Simulation summary

Q: What does r2SCANh give for cubic Rb₂CoPdF₆ (rubidium cobalt palladium fluoride) (space group No. 225)?
A: The magnetization M is 0.10 μB per atom.

Q: What does r2SCAN+rVV10 give for hexagonal Ac1 N1 S1 Zn1 (space group No. 186)?
A: The mean atomic volume is 20.7 Å³ per atom.